formula	symmetry	system	method	remark	Fermi contact term for ⁶⁹Ga [MHz]	Ga-69 dipolar hyperfine constant A_dip (A∥ = A_iso + 2A_dip) [MHz]
hexagonal gallium nitride	-	Mn_Ga-Ca_Ga complex, charge 0, spin 3/2, about Cs symmetry, nucleus: Ga with 4 N at 1.94 to 2.03 Å, 3.15 Å from the atom with the most spin	HSE06	the isotropic part lacks core polarization	16.3	0.92
zincblende gallium arsenide	F-43m	Ga_As-Ga_As complex, charge +1, spin 1/2, about Cs symmetry, nucleus: Ga with 5 Ga at 2.38 to 2.91 Å, part of the defect, 2.91 Å from the atom with the most spin	r2SCAN on HSE06 geometries	the ground state is unsure; the isotropic part lacks core polarization; in a test radical the isotropic part was over 25% off the all-electron value	6.66	-3.31
cubic gallium phosphide	-	V_Ga-S_P complex, charge 0, spin 1, about C3v symmetry, nucleus: Ga with 4 P at 2.36 Å, 4.59 Å from the atom with the most spin, mean of 6 alike	PBEsol on HSE06 geometries	the isotropic part lacks core polarization	-4.17	-0.14
beta-Ga2O3	C2/m	Mo on Ga's site, charge +1, spin 1, on the Ga site with 6 O at a mean 2.00 Å, about C1 symmetry, nucleus: Ga with 6 O at 1.92 to 2.08 Å, 3.09 Å from the atom with the most spin	HSE06	the isotropic part lacks core polarization	74.4	1.63